With G₀W₀@HSE06, we obtain for Ag3Mn(NO3)F6 in No. 1 (start: HSE06) a HSE06+G0W0 band gap of 5.06 eV, a minimum direct quasiparticle gap within a single spin channel (G_0W_0, HSE06 starting point) of 5.07 eV, an exchange splitting of the conduction band minimum from G0W0 on top of HSE06 of 0.30 eV and a valence band edge spin splitting (HSE06+G0W0) of 0.00 eV.
Calculations on Pa2AlC2 in No. 129 with r2SCAN yield a volumetric mass density of 10.25 g/cc, an E_compound − E_competing phases of 43 meV atom⁻¹, a cohesive energy of 6.78 eV atom⁻¹ and a DOS at EF of 0.70 per eV per atom.
Calculations on Ca2OsH6 in Fm-3m with r2SCAN yield an average volume per atom of 10.4 Å³ per atom.
Calculations on B2AsP(211) in No. 122 with r2SCAN (remark: may be polar) yield a surface energy γ of 1.86 J m⁻².
With r2SCAN, we obtain for Ca2MnNbO6 in P1 an incompressibility of 163 GPa.
Calculations on ZnMnO2 in I-42m with r2SCAN+U yield an E(trial's own order) − E(lowest order found, collinear or not) of 10.4 meV per magnetic atom, an energy lowering due to spin noncollinearity with the structure frozen of 11.0 meV per magnetic atom, a relative spin angle θ for the closest neighbors that are not collinear of 125 °, a stabilisation energy of non-collinear magnetic order with respect to the lowest-energy collinear order of 10.4 meV per magnetic atom, a noncoplanar energy gain ΔE vs. the lowest collinear or coplanar spin arrangement of 0.0 meV per magnetic atom and a stabilization energy of the lowest collinear or noncollinear state relative to the ferromagnet of 108 meV per magnetic atom.
With r2SCAN, we obtain for Mg3O2 in No. 156 a volumetric mass density of 2.29 g/cc, an E_compound − E_competing phases of 282 meV atom⁻¹, a cohesive energy of 4.26 eV atom⁻¹ and a DOS at EF of 0.11 per eV per atom.
Calculations on δ-WO3 with r2SCAN yield a modulus of rigidity (G) of 43 GPa and an E of 97 GPa.
With r2SCAN+U, we obtain for Fe9O14 in No. 14 an incompressibility of 203 GPa.
With r2SCAN, we obtain for Ga2SiS5 in No. 20 a calculated band gap Eg of 2.24 eV.
Calculations on LaMnFeCrN4 in No. 129 with r2SCAN yield an average volume per atom of 12.0 Å³ per atom.
With r2SCAN, we obtain for Sr2Mg3O5 in No. 59 a volumetric mass density of 4.29 g/cc, an E_compound − E_competing phases of 70 meV atom⁻¹ and a cohesive energy of 5.20 eV atom⁻¹.
With PBEsol+DMFT at 600 K with no U on the anions, we obtain for 2H-BaMnO3 in No. 194 (double counting: following, bands: pbesol, kelvin: 600) a magnetic-ion contribution to the states at the poorer edge of the DMFT gap (0 if there is no gap or a wide band sets it) of 55 %.
With r2SCAN, we obtain for GeN in No. 36 an E_f of -0.05 eV atom⁻¹.
Calculations on Ba2Ni2TeIO12 in P312 with r2SCAN+U (remark: the magnetic order is undecided) yield a magnetization M of 0.06 μ_B/atom.
With r2SCAN, we obtain for SrBi2Se4 in No. 166 (spin polarisation off) an average volume per atom of 30.5 Å³ per atom.
With r2SCAN+U, we obtain for Sr2Cu3O5 in Immm a volumetric mass density of 5.97 g/cc and an E_compound − E_competing phases of 34 meV atom⁻¹.
With r2SCAN+rVV10, we obtain for Tm2GeTe4 in No. 13 an E_f of -1.11 eV atom⁻¹.
With r2SCAN, we obtain for FeNi2 in No. 65 an E_f of -0.11 eV atom⁻¹.
Experiment gives AlPO4 (phase not stated) a formation enthalpy of -1733.8 kJ/mol, or -2.9949 eV/atom (single crystal, 298 K). Calculations on AlPO4 in No. 14 with r2SCAN yield an E_f of -2.68 eV atom⁻¹.
Calculations on Ga2Sb2S in No. 187 with rev-vdW-DF2 yield a volumetric mass density of 4.51 g/cc, an E_compound − E_competing phases of 273 meV atom⁻¹ and a DOS at EF of 0.10 per eV per atom.
Calculations on Fe5Co4Sn in No. 166 with r2SCAN yield a modulus of rigidity (G) of 102 GPa and an E of 259 GPa.
Calculations on ilmenite-type LiAsO3 in No. 148 with r2SCAN yield a calculated band gap Eg of 4.60 eV.
Calculations on U2Nb in No. 194 (spin polarisation off) with r2SCAN yield an E_f of -0.04 eV atom⁻¹.